Simulation summary

r2SCAN+DMFT at 600 K with a fixed double counting gives Pd₇Te (Fm-3m) a spectral weight on magnetic ions normalised to the total at the poorer edge of the DMFT energy gap, assigned 0 if there is no gap or a broad band sets it of 0.00 %.